r2SCAN predicts that monazite-type CaSO4 has a density of 3.17 g/cm³, an energy above competing phases of 14 meV/atom and a cohesive energy of 5.11 eV/atom. When CaSO4 (Cmcm) is measured, the density is 2.96 g/cm³ (anhydrous) and the cohesive energy is 2887.8 kJ/mol (298 K, enthalpy of atomisation at 298.15 K).
r²SCAN+rVV10 predicts that AgCu2AsTe4 in I-42m, #121 has a shear modulus of 19 GPa and a Young's modulus of 51 GPa.
r2SCAN gives malanite (CuPt2S4) a density of 7.82 g/cm³, an energy above competing phases of 43 meV/atom, a cohesive energy of 4.26 eV/atom and a states at Fermi level of 0.52 per eV per atom.
HSE06 predicts that Y2TeSe2 in Pnma, #62 has a calculated band gap of 0.80 eV.
HSE06 predicts that Ag2ZnGeTe4 in I-4, #82 has a magnetic moment of 0.00 μB per atom.
a photodiode's simulation (drift-diffusion, with HSE06's gap and AMSET on r²SCAN's bands) gives arsenopyrite-type RuSbS a photodiode bandwidth of 3.39 GHz, a bandwidth-efficiency product of 3.39 GHz, a saturation current density of 335.8 A/cm² and a quantum efficiency at 355 nm of 100 %.
r2SCAN predicts that Sc2Al(10-12) in P6_3/mmc, #194 has a surface energy of 1.46 J/m².
r²SCAN+rVV10 predicts that Pt3Pb2Te2 in Pmmn, #59 has a plasma frequency along a of 3.53 eV, a plasma frequency along b of 3.35 eV, a plasma frequency along c of 2.45 eV and a highest plasma frequency of any direction of 3.53 eV.
r²SCAN+rVV10 gives ZrGe2O6 in P-31m, #162 a volume of 10.4 Å³ per atom.
r2SCAN gives Mn2SiB2 in Cmmm, #65 a bulk modulus of 176 GPa.
r²SCAN+rVV10 gives Ba6Bi3O2 in I4/mmm, #139 a contrast of the reflectance between polarisations at 555 nm of 0 points.
r2SCAN predicts that Mg2Cu3Ge in P6_3/mmc, #194 has a spin polarisation of the current, negative for the minority spin of 0.00 %, a lowest plasma frequency of any direction of 4.45 eV, a highest plasma frequency of any direction of 6.50 eV, a resistivity times mean free path of 15.7 10⁻¹⁶ Ω m², a resistivity times mean free path, along the best axis of 10.1 10⁻¹⁶ Ω m² and a resistivity times mean free path, along the worst axis of 21.6 10⁻¹⁶ Ω m².
phonons alone in r²SCAN, at 300 K predicts that Ti5Si3 in P6_3/mcm, #193 has a mean free path of electrons at 300 K in r2SCAN, with any correction for spin-orbit coupling of 4.8 nm and a phonon-limited resistivity at 300 K of 46.49 μΩ cm. Experimentally, it has a resistivity of 55 μΩ cm (298 K).
r2SCAN gives TlGaSi2O6 in I4_1/a, #88 a volume of 15.3 Å³ per atom.
r2SCAN gives Pr2Ni in C2/m, #12 a density of 6.80 g/cm³, an energy above competing phases of 14 meV/atom and a states at Fermi level of 1.11 per eV per atom.
HSE06 with independent particles, at 1000 nm predicts that Ag2CdGeO4 in Pmn2_1, #31 (wavelength: 1000) has a refractive index at 1000 nm, if that lies below the direct gap, on HSE06's bands of 2.03 and a birefringence at 1000 nm, if that lies below the direct gap, on HSE06's bands of 0.059.
r²SCAN+rVV10 predicts that trigonal ZrMo2O8 in P-31c, #163 has an electrons' distance to the next band at their edge of 0.00 eV, a holes' least distance to the next band, among the states near their edge of 0.00 eV, a hole mass in the lightest direction of 5.76 mₑ, a hole mass in the heaviest direction of 14.16 mₑ, a distance from the holes' edge to the other spin's of 0.00 eV and a holes' distance to the next band at their edge of 0.01 eV.
HSE06, on the structure from r²SCAN+U, of the electrons alone, at long wavelengths gives Sr4V4O11 in Cmmm, #65 (remark: relaxed again into space group C2/m) a refractive index of 2.290 and a birefringence of 0.171.
r²SCAN, with independent particles gives Cu2SnTeSe2 in Imm2, #44 a film's extinction coefficient k at 365 nm of 1.39 and a film's refractive index n at 365 nm of 2.83.
r²SCAN+rVV10 gives TlTeF5 in Pnma a shear modulus of 10 GPa and a Young's modulus of 27 GPa.
r²SCAN, for the best-conducting or the mean polarisation gives SrHgSn in P6_3mc, #186 (remark: above a zero of ε1 at 0.34 eV that is too damped to count) an energy of the lowest plasmon for the best-conducting or the mean polarisation of 10.51 eV.
r2SCAN gives Rh2TaGa(211) in Fm-3m, #225 a surface energy of 1.65 J/m².
r²SCAN, from the Fermi surface predicts that BaOs4Sb12 in Im-3, #204 has a mean plasma frequency of 1.92 eV.
r²SCAN+rVV10 gives the (01-12) surface of Tl2Se in P-3m1 (remark: perhaps lowered by a distortion) a surface energy of 0.28 J/m².
Boltzmann equation in PET-MAD, on a structure that the potential relaxed and DFT didn't gives Li2CdSnSe4 in Pmn21 (temperature: 300) a share of the lattice thermal conductivity that is tunnelling between modes at 300 K by the Boltzmann equation in a learned potential of 2.00 %, a share of the heat-carrying phonons' scattering that is by four-phonon collisions at 300 K by the Boltzmann equation in a learned potential of 14.0 %, a free path beyond which half of the heat is carried at 300 K by the Boltzmann equation in a learned potential of 77.4 nm, a lattice thermal conductivity along a at 300 K by the Boltzmann equation in a learned potential of 4.48 W/(m K), a lattice thermal conductivity along b at 300 K by the Boltzmann equation in a learned potential of 2.90 W/(m K) and a lattice thermal conductivity along c at 300 K by the Boltzmann equation in a learned potential of 3.75 W/(m K).
r²SCAN+rVV10 predicts that Mn2Pt5Ge(201) in Pbam, #55 has a work function of 5.10 eV.
Boltzmann equation in the hybrid HSE06 predicts that CoMnV4O12 in C2 has a share of the lattice thermal conductivity that is tunnelling between modes at 300 K by the Boltzmann equation in HSE06 of 19.70 % and a mean width of the phonons, as a share of their frequency, in HSE06 at 300 K of 3.6 %.
DD-RSH-CAM with spin-orbit coupling gives Sb2Se2S in Pnma, #62 a calculated excess of the least direct gap over the band gap by DD-RSH-CAM of 0.09 eV.
r2SCAN predicts that ReCo2B4 in Immm, #71 (remark: the magnetic order is undecided) has a magnetic moment of 0.14 μB per atom.
r2SCAN gives Ti4Al in Imma, #74 a volume of 16.9 Å³ per atom.
r2SCAN predicts that La3Tl in Pm-3m has a shear modulus of 21 GPa and a Young's modulus of 53 GPa.
r2SCAN predicts that the (01-18) surface of Sc2MgZn3 in P-3m1 has a surface energy of 1.42 J/m².